Calculated properties

Cl in place of one Ta atom 4.6 Å below the Ta(110) surface, Cl relaxes off the site | RPBE on rescaled rev-vdW-DF2 geometries (remark: the same calculation in rev-vdW-DF2 missed its lab check on pure metals) | E_sub (Cl from HCl(g) − ½H2(g), Ta to Ta(s)): 2.87 eV
perovskite-type CaTiO3 with 2 N and 1 vacancy, both on the O sublattice, per 8 formula units, lowest arrangement found, stress-free, space group P1, pseudocubic axes a ≤ b ≤ c | DFT-PBEsol (remark: not checked against measurements) | lattice parameter a: 3.811 Å | lattice constant b: 3.812 Å | c-axis lattice constant: 3.826 Å | volume per formula unit: 55.57 Å3 | mean angle subtended at a shared anion by adjacent octahedral cations: 154.2 deg | greatest deviation of any interaxial angle from 90°: 0.7 deg
reaction Mo(cyclo[C(CH2CH2)CHCHCHCH])(EtCp)* → Mo(EtCp)* + cyclo[C(CH2CH2)CHCHCHCH]* on Mo(110) | rev-vdW-DF2 (remark: this method puts whole depositions too far uphill) | energy change of the surface reaction, each species adsorbed on its own: -0.11 eV
amorphous 2:1:2 indium-gallium-zinc oxide, Ga atom (bonded to 5 O at 1.83 to 2.20 Å), defect-free, quenched sample 2 | r²SCAN with semicore states (remark: such values missed their lab check; a learned potential made the glass) | ⁷¹Ga C_Q: -33.8 MHz
β-Si3N4(0001) with surface densities of 6.0 NH2/nm² and 6.0 NH/nm², etch step (*N)2(*NH)Si(NH2) + H2O(g) → (*N)2(*NH)Si(OH) + NH3(g) (H2O replacing NH2), 1.50 nm² cell | RPBE//r²SCAN+rVV10 (remark: not checked against measurements) | adsorption energy E_ads prior to reaction, with negative values for exothermic adsorption: -0.13 eV | overall reaction energy, separated reactants to separated products: -0.75 eV | reaction energy before product desorption, relative to the separated reactants: -0.55 eV | energy change on desorption of the gaseous product: -0.21 eV
amorphous Al2O3 with 7.2 OH per nm², reaction C3H7O* + H* → iPrOH at a full inhibitor layer of isopropanol (bound by iPrOH + OH* → C3H7O* + H2O; 3.6 per nm²), 1.11 nm² cell | transition-state theory on r²SCAN+rVV10 (remark: this method missed its lab check on layers' densities and losses; one patch of a glass that a learned potential made; the slab has a lower form) | log10 of the net rate per site in s⁻¹ at 150 °C, ignoring competing reactions: 2.4 | log10 of the net rate per site in s⁻¹ at 250 °C, ignoring competing reactions: 5.0 | log10 of the net rate per site in s⁻¹ at 350 °C, ignoring competing reactions: 6.4 | log10 of the net rate per site in s⁻¹ at 450 °C, ignoring competing reactions: 7.3
α-cristobalite SiO2(101) with 4.9 single silanols per nm², etch step (*O)SiF3 + NH3(g) → *OH + SiF3(NH2)(g) (NH3 breaking the last Si-O back bond; once the site has reacted with 2 HF), 1.63 nm² cell | HSE06-D3(BJ)//r²SCAN+rVV10 (remark: r2SCAN+rVV10 missed its lab check on barriers; a higher saddle may lie on the way; a lower path may exist) | Ea (from the adsorbed state): 1.56 eV | saddle-point energy relative to the separated-reactant asymptote: 0.70 eV | transition-state energy relative to the adsorbed products: 0.76 eV | overall activation energy (maximum energy rise from any state to any later state, desorption included): 1.56 eV
dissociative electron ionisation of an isolated GaF2Br molecule giving neutral GaF2, Br⁺ and 2 outgoing electrons | CCSD(T)//ωB97X-D3(BJ) (remark: not checked against measurements) | 0 K thermochemical limit for the reaction: 15.28 eV
near-surface diffusion of atomic B into the Pt(111) slab, 2.1 B atoms/nm², from its most stable site up to 2.15 Å deep to that 2.15 to 4.3 Å deep | BEEF-vdW + harmonic transition-state theory on rescaled rev-vdW-DF2 geometries and vibrations (remark: not checked against measurements) | decimal logarithm of the rate constant k in reciprocal seconds at 200 °C: -7.1 | decimal logarithm of the rate constant k in reciprocal seconds at 300 °C: -3.6 | decimal logarithm of the rate constant k in reciprocal seconds at 400 °C: -1.1
reduced-density amorphous InGaZnO4 (ρ = 5.24 g cm⁻³), O atom (bonded to 1 In, 1 Ga and 1 Zn; 3.55 Å from the defect) at an O vacancy (charge 0; the missing O was bonded to 1 In, 1 Ga and 1 Zn; nearest metals Ga at 1.5 Å, Zn at 1.7 Å, In at 2.3 Å, Zn at 3.0 Å and Zn at 3.2 Å) | HSE06 on r²SCAN geometries (remark: such values missed their lab check; a learned potential made the glass; the structure isn't a minimum in HSE06) | ¹⁷O quadrupole coupling constant (C_Q): -4.07 MHz
reactant-side complex (gas-phase insertion, TaI5 + SiH2 → Ta(SiH2I)I4), singlet | r²SCAN-D4//ωB97X-D3(BJ) (remark: not checked against measurements) | enthalpy at 298 K with respect to the infinitely separated reactants: -137.8 kJ mol⁻¹
O_Te–V_Te complex with the vacancy across the layer in free-standing monolayer 2H-MoTe2 | r²SCAN+rVV10 with spin–orbit coupling (remark: such values missed their lab check) | acceptor level (-1/0) above Ev: 0.96 eV | acceptor level (-1/0) below Ec: 0.08 eV | ε(0/-1) vs. vacuum: -3.99 eV
RuCl2(CO) adsorbed on Ru(0001) precovered with 4.9 I per nm², 1.02 nm² cell | rev-vdW-DF2 | shortest Ru-Ru bond length at the adsorbate/surface interface: 2.86 Å | minimum bond length from adsorbed-species chlorine to surface ruthenium: 2.40 Å | Ru–C bond distance in the adsorbate: 1.86 Å | C–O bond distance in the adsorbate: 1.16 Å | d_max(Ru-Cl) within the adsorbate: 2.40 Å
Al(CH3)3Cl_ads + WCl4_ads → Al(CH3)2Cl_ads + W(CH3)Cl4_ads over W(110) | harmonic transition-state theory on rev-vdW-DF2 (remark: this method missed its lab check on barriers; the barrier may be far too high, as the path may not begin at the reactant's lowest pose; the path may not begin at the reactant's pose; only an estimate, as no saddle converged) | log10 of the reverse rate constant in s⁻¹ at 300 °C, per site at unit coverages: 1.7
gas-phase reaction TiCp2Me2 + HF → TiCpMe2F + CpH | r²SCAN-D4//PBE0-D3(BJ) (remark: not checked against measurements; the barrier from the reactants' complex may be much higher) | HTS − ΣH(separated reactants) at 298 K, one step: 46.5 kJ mol⁻¹
180° domain boundary on (21-30) in wurtzite Ga0.565Sc0.435N, an IDB* with a kink every 2½ cells, whose step moves those kinks, one random arrangement of 216 sites | r²SCAN+rVV10 | mean Ga bond length in the bulk-like region of a domain: 1.968 Å | mean Sc bond length in the bulk-like region of a domain: 2.080 Å | average length of the bonds formed by Ga at the domain boundary: 1.970 Å | average length of the bonds formed by Sc at the domain boundary: 2.078 Å
gas-phase dissociative electron attachment e⁻ + Mo(cod)(CO) → Mo(cod)⁻ + CO, cod: 1,5-cyclooctadiene | ωB97M-V//ωB97X-D3(BJ) (remark: not checked against measurements; a ground state's spin is unsure; spin-contaminated) | 0 K thermochemical limit for the reaction: 0.90 eV
a 4-layer stack of WS2 in AbA CaC AcA CaC stacking, sites lettered from the bottom, anions in capitals | r²SCAN+rVV10 (remark: not checked against measurements) | interlayer binding energy Eb per interface: 22.48 meV Å⁻² | electrostatic potential jump from the vacuum below to the vacuum above: 54.3 mV | out-of-plane dipole moment per unit area P_2D (positive upward): 0.481 pC/m
pristine Si(100) in the p(2×2) asymmetric-dimer structure, band of the Mo-O stretch of O bonded to Mo (one mode per cell) at the reacting site after the step MoO2Cl2 → MoO2Cl* + Cl*, 1.2 nm² cell | DFT-PBEsol (remark: the product may have lower forms) | harmonic wavenumber: 1007 1/cm
O vacancy with added H near the interface of orthorhombic Hf0.5Zr0.5O2(100) on amorphous SiO2, 0.7 Å into the orthorhombic Hf0.5Zr0.5O2 from interface 1 | DFT-HSE06 (remark: one site in one model) | net spin moment, q = +1: 0.00 μ_B | length of the shortest bond formed by the H atom, with Zr, charge state +1: 2.003 Å | intrinsic atomic orbital (IAO) partial charge of H in charge state +1: -0.33 e
gas-phase ligand exchange Ru(C2H5)Cp(CO)2 + Al(CH3)2Cl → RuCpCl(CO)2 + Al(C2H5)(CH3)2 | ωB97X-D3(BJ) | d(Ru–Cl) of the new bond in the first product: 2.37 Å | Mayer bond order of the new Ru-Cl bond in the first product: 0.89 | q_Ru (Hirshfeld, product 1): 0.33 e | length of the new aluminum–carbon bond in the second reaction product: 1.96 Å | MBO of the newly formed Al–C bond in product 2: 1.01 | net charge on Al in the second product from Hirshfeld population analysis: 0.58 e
GeAsSe in Pnna, interstitial Na atom (Na_i) | DD-RSH-CAM | r_min(Na–Se), charge state q = +1: 2.74 Å
amorphous 3:1:2 indium-gallium-zinc oxide, O atom (bonded to 1 In and 3 Zn; 3.33 Å from the defect) at interstitial H (charge +1; as a hydroxyl; nearest metals Zn at 2.2 Å, Ga at 2.5 Å, Ga at 2.8 Å, Zn at 2.8 Å and In at 3.0 Å) | HSE06 on r²SCAN geometries (remark: such values missed their lab check; a learned potential made the glass) | ¹⁷O quadrupole coupling constant (C_Q): -2.25 MHz
an isolated pair of neutral Ca and Ba atoms, lowest electronic state found, relative to the separate atoms | scalar-relativistic ωB97M-V (remark: not checked against measurements; the basis may hold a barely bound electron too tightly) | E_int at R = 0.6 Å: 1056.1 eV